First-principles data

Crystal, Symmetry, Theory, Lanthanum electric field gradient (Vzz) [×10²¹ V/m²], ηQ(La), La quadrupolar coupling magnitude [MHz], Frequency of the uppermost La NQR line [MHz], Silver electric field gradient (Vzz) [×10²¹ V/m²], ηQ(Ag)
La2AgAu4Si3, "P-4m2, no. 115", r²SCAN, 3.55, 0.11, 17.7, 3.78, 6.80, 0.00